Calculated properties

Q: What does r²SCAN + a Boltzmann size-effect model give for AlB2-type TaB2 in P6/mmm (monocrystalline with (10-10) top facet, current flow along [-12-10], zero surface specularity) (remark: not checked against measurements; its bulk resistivity comes from a calculation that missed its lab check)?
A: The 295 K resistivity of a 5 nm-thick film is 17.0 uOhm cm, the 295 K resistivity of a 10 nm-thick film is 14.4 uOhm cm and the 295 K resistivity of a 20 nm-thick film is 13.0 uOhm cm.

Task: estimate the detailed balance with unit sticking on rev-vdW-DF2 result for SiH(CH3)3 on Co(0001) (remark: this method missed its lab check on binding energies; some starts fell apart, so it may be short-lived).
Answer: log10 of the desorption rate constant in s⁻¹ at 200 °C 11.3, log10 of the desorption rate constant in s⁻¹ at 300 °C 11.8 and log10 of the desorption rate constant in s⁻¹ at 400 °C 12.2